DFT results

| Compound | Case | Method | Remark | Result |
|---|---|---|---|---|
| AlH2(EtCp) adsorbed on Al/Ir-terminated IrAl(110) | - | r2SCAN+rVV10//rev-vdW-DF2 | the same calculation in rev-vdW-DF2 missed its lab check on binding energies; a bond is so stretched that an adsorbate may be little more than its pieces; a pose with a barely broken bond is lower; some starts fell apart, so it may be short-lived | harmonic Gibbs free energy of adsorption at 10 Pa and 200 °C -2.44 eV; harmonic Gibbs free energy of adsorption at 10 Pa and 300 °C -2.15 eV; harmonic Gibbs free energy of adsorption at 10 Pa and 400 °C -1.87 eV |
| amorphous ternary oxide containing gallium and zinc in a mole ratio of 1 to 1 | Zn atom (with a share of the trapped electrons; neighbours O at 2.01, 2.20 and 2.27 Å; nearest metal Zn at 2.49 Å; 2.59 Å from the defect) at interstitial H (charge -1; as a hydroxyl; nearest metals Zn at 2.5 Å, Ga at 2.6 Å, Zn at 2.6 Å, Zn at 2.6 Å and Zn at 2.6 Å) | HSE06 ΔSCF on r2SCAN geometries | not checked against measurements; a learned potential made the glass; it may ionize in a larger cell; metals trap two of the electrons, and in HSE06 such forms are almost never as stable as charge +1; includes a lasting rearrangement of the glass; without the cell's charged background, about 0.2 eV higher per unit of positive charge | ΔBE(Zn 2p) relative to the Zn mean in the defect-free film -0.42 eV |